DFT results

ordered GaTe0.5Se0.5, ultrathin sheet, two layers, turned 180°, Se over a hollow / PBE+D3 (remark: doubtful) / ionization potential: 4.7 eV
Cu2MnSnSe2S2 (Fmm2), 1 + 1 superlattice / RPBE / electronic DOS in a window of about ±0.4 eV centered on the Fermi energy: 0.189 states/eV per atom / spin polarisation in the vicinity of the Fermi level: 11.60 % / maximum local spin moment: 4.051 μB
Bi2Te3, sheet / RPBE+D3 / ionization potential: 5.3 eV
BaCdBiF (P4/nmm) / DFT-PBE / heat of formation: -1.7 eV/atom